film of lanthanum hafnate (110) [Fd-3m] on copper gallium diselenide (110) [I-42d] / r2SCAN+rVV10 with HSE06 band edges / valence band offset E_v(film) − E_v(substrate) -2.62 eV / conduction band offset E_c(film) − E_c(substrate) 1.92 eV
Fm-3m HfN(100) on F-43m AlSb(110) / r2SCAN+rVV10 with HSE06 band edges (remark: this method failed a lab check: a barrier's change between two metals on one substrate) / electron injection barrier 1.34 eV / hole injection barrier 0.22 eV
a-Si0.8Be0.2O1.8/4H-SiC interface / r2SCAN with hybrid band edges (remark: a learned potential made the glass; this method failed a lab check: barrier for electrons) / conduction band discontinuity (insulator minus the semiconductor) 2.762 eV
film of silver iodide (110) [F-43m] on silver indium telluride (110) [I-42d] / HSE06 (remark: not checked against measurements) / valence band offset E_v(film) − E_v(substrate) -0.60 eV / conduction band offset E_c(film) − E_c(substrate) 0.87 eV
nickel(001) on zircon-type hafnium silicate (100) / r2SCAN+rVV10 with HSE06 band edges / electron injection barrier 2.79 eV
silver(001) on Sr-terminated orthorhombic perovskite-type strontium hafnate (010) / r2SCAN+rVV10 (remark: this method failed a lab check: a work of adhesion's change between two substrates) / ideal work of separation (W_sep) 0.85 J/m² / metal–substrate work of adhesion W_a (not exceeding 2σ_metal) 0.85 J/m² / contact angle 110 °
YRh2/SiGe(100) interface / r2SCAN / interface energy -0.40 J/m²
Ga0.5625Al0.4375P/AlP0.5As0.5 (substrate: AlP0.5As0.5(001)) / HSE06 with spin–orbit coupling / conduction band offset E_c(second layer) − E_c(first layer) -0.071 eV / valence band offset E_v(first layer) − E_v(second layer) 0.145 eV / calculated E_g(first layer) 1.986 eV / calculated E_g(second layer) 2.060 eV
lanthanum aluminate (110) [Pm-3m] covered by strontium titanate (110) [Pm-3m] / r2SCAN+rVV10 / separation work 3.50 J/m² / minimum atom–atom distance between film and substrate 1.88 Å / dipole-induced potential shift at the interface 0.16 eV
CoGa/CdZnTe2(001) interface / r2SCAN with HSE06 band edges (remark: this method failed a lab check: a barrier's change between two contacts on one III–V crystal; this method failed a lab check: a barrier's change between two nitrides or other such compounds on Si or Ge) / electron injection barrier 0.39 eV / hole injection barrier 1.09 eV
carbon(111) [Fd-3m] covered by niobium tetratelluride (100) [P4/mcc] / r2SCAN+rVV10 with HSE06 band edges (remark: this method failed a lab check: a barrier's change between two metals on one substrate) / electron injection barrier 3.58 eV / hole injection barrier 1.72 eV
Ti3Ir/Cd2SeTe(001) interface / r2SCAN with HSE06 band edges (remark: this method failed its lab check) / electron injection barrier 0.05 eV / hole injection barrier 1.05 eV
film of magnesium metavanadate (10-1) [C2/m] on germanium monosulfide (100) [Pnma] / r2SCAN+rVV10 with HSE06 band edges / valence band offset E_v(film) − E_v(substrate) -3.06 eV / conduction band offset E_c(film) − E_c(substrate) -0.77 eV
silver(001) on cubic perovskite-type SrVO3(110) / r2SCAN+rVV10 / ideal work of separation (W_sep) 0.75 J/m² / metal–substrate work of adhesion W_a (not exceeding 2σ_metal) 0.75 J/m² / contact angle 115 ° / film–substrate separation 2.08 Å
crystalline Pd3Ru/a-Al2O3 stack, interfacial oxygen 4.5 nm⁻² / r2SCAN with HSE06 band edges (remark: a learned potential made the glass; doubtful) / hole injection barrier 2.33 eV
lithium sulfide (111) [Fm-3m] covered by titanium silicon carbide (0001) [P6_3/mmc] / r2SCAN+rVV10 / minimum atom–atom distance between film and substrate 2.55 Å